First-principles data

Crystal & Space group & Theory & Density [g/cm³] & Energy above competing phases [meV/atom] & Cohesive energy [eV/atom] \\
\hline
KV2O2F5 & I4/mmm & r2SCAN+rVV10 & 3.68 & 63 & 5.12 \\